gaseous Ni(CO)4⁺, doublet, cation of: tetracarbonylnickel by ωB97X-D3(BJ) -> Hirshfeld charge on the Ni atom 0.17 e, Hirshfeld charge on each carbonyl ligand 0.21 e, Hirshfeld spin population on the Ni atom 0.90, Hirshfeld spin population on each carbonyl ligand 0.03
gaseous Ni(PH3), name: (phosphine)nickel by ωB97X-D3(BJ) -> Hirshfeld charge on the Ni atom -0.09 e, Hirshfeld charge on the phosphine ligand 0.09 e
gaseous Ni(CO)3(N2)⁻, doublet, in loosely held pieces, anion of: tricarbonyl(dinitrogen)nickel by ωB97X-D3(BJ) -> Hirshfeld charge on the Ni atom -0.22 e, Hirshfeld spin population on the Ni atom 0.13
gaseous NiFCl⁺, quartet, cation of: chlorofluoronickel by ωB97X-D3(BJ) (remark: a ground state's spin is unsure) -> Hirshfeld charge on the Ni atom 0.80 e, Hirshfeld charge on the F atom -0.15 e, Hirshfeld charge on the Cl atom 0.35 e, Hirshfeld spin population on the Ni atom 1.83, Hirshfeld spin population on the F atom 0.31, Hirshfeld spin population on the Cl atom 0.86